First-principles data

We ran HSE06 ΔSCF on r²SCAN geometries on a Pb atom occupying a Mg lattice site in periclase (MgO) (charge 0, atom: Mg with 6 O at 1.95 to 2.13 Å, 4.3 Å from the defect) (remark: such values missed their lab check, which had only other elements; the frozen core may make Mg's shifts 10 to 20% too large) and found that its Mg 2p core-level binding energy shift from the defect-free crystal is -0.38 eV.